Within PBEsol + defect scattering theory, YSi (yttrium monosilicide) (Cmcm) (remark: not checked against measurements; this defect holds the excess only below a site fraction of about 2e-15 at 400 °C) is found to have a dilute-limit residual resistivity increase per at.% of excess Si, off-stoichiometry accommodated by vacancies on the Y sublattice of 109 μΩ-cm.
Within r²SCAN+rVV10, the reaction H* + H* → H2(g) (recombinative desorption) at neighbouring atoms of two dimers in one row (Si-H and Ge-H) on Si$_{0.75}$Ge$_{0.25}$(001)-2×1 with H surface coverage, in-plane lattice constant fixed to that of Si (ε = −1.0%) (2.36 nm² cell) (remark: one random arrangement of the alloy) is found to have a transition-state interatomic distance of the H–H bond made in the reaction of 0.78 Å, a R(Si-H) in the transition-state geometry, bond broken of 2.34 Å, a R(Ge-H) in the transition-state geometry, bond broken of 2.41 Å and a minimum possible magnitude of the imaginary frequency at the saddle point of 193 1/cm.
Within RPBE on rescaled rev-vdW-DF2 geometries, Ru_Al in RuAl(100) (Al-terminated, top-plane site) (remark: the same calculation in rev-vdW-DF2 missed its lab check on pure metals; magnetic, but relaxed without spin) is found to have a Ru-for-Al substitution energy vs. solid ruthenium and aluminum of 2.62 eV.
Within HISS, N on O's site in amorphous InGaZnO4 (at an O site originally bonded to Ga at 1.85 Å, Zn at 2.05 Å, In at 2.16 Å, In at 2.55 Å, Fermi level at the conduction band minimum, against ½N2 and ½O2) (remark: a learned potential made the glass; not checked against measurements, and a related check on crystals missed; one site in one model) is found to have an E$_{f}$ (q = +1) of 6.17 eV and an E$_{f}$ (q = -1) of 3.66 eV.
gaseous Se(OEt) (name: ethoxoselenium) was studied in binary-encounter-Bethe (BEB) theory on Hartree-Fock orbitals with an ωB97M-V threshold (remark: not checked against measurements), where its k$_{iz}$ (Maxwellian, T$_{e}$ = 2 eV) equals 3.5e-16 m³/s, its k$_{iz}$ (Maxwellian, T$_{e}$ = 3 eV) equals 2.5e-15 m³/s, its k$_{iz}$ (Maxwellian, T$_{e}$ = 5 eV) equals 1.5e-14 m³/s and its k$_{iz}$ (Maxwellian, T$_{e}$ = 10 eV) equals 7.3e-14 m³/s.
A Sn atom (in C6H18N3Sn; bonded to 3 N, and to 2 O of the surface) of the adsorbed product of the step O-H* + Sn(NMe2)4 → O-Sn(NMe2)3* + HNMe2 on hydroxylated w-ZnO(0001) with a bridging OH coverage of 5.6 nm⁻² (coverage 0.92 per nm²) was studied in r²SCAN ΔSCF on r²SCAN+rVV10 geometries (remark: not checked against measurements; the slab has an unscreened polarization field; the product may have lower forms), where its core-level Sn 3d5/2 binding-energy shift (relative to Sn bonded to 4 N in gaseous Sn(NMe2)4) equals -2.27 eV, its initial-state part of the Sn 3d5/2 shift (relative to Sn bonded to 4 N in gaseous Sn(NMe2)4) equals -1.26 eV and its final-state (screening) part of the Sn 3d5/2 shift (relative to Sn bonded to 4 N in gaseous Sn(NMe2)4) equals -1.01 eV.
Within optB88-vdW//rev-vdW-DF2, SiH$_{3}$SiH$_{2}$ on CsCl-structured RuSi(110), mixed Ru/Si termination (remark: the same calculation in rev-vdW-DF2 missed its lab check; a bond is so stretched that an adsorbate may be little more than its pieces; some starts fell apart, so it may be short-lived) is found to have a ΔE$_{f}$ [SiH$_{4}$(g)/H$_{2}$(g) reference] of -2.12 eV.
Within RPBE//rev-vdW-DF2, the surface reaction NH$_{2}$N_ads → NHN_ads + H_ads on single-crystal W(110) (remark: not checked against measurements) is found to have a ΔE$_{r}$ (each adsorbed species calculated separately) of -0.56 eV.